Calculated properties

TASK gives a V_O–2H complex near the o-HfO2(100)/a-SiO2 interface (0.3 Å into the orthorhombic HfO2 from interface 1) (remark: one site in one model; the same calculation in HSE06 missed its lab check) a trap energy above the o-HfO2 valence band maximum, +2/0 transition of 3.57 eV.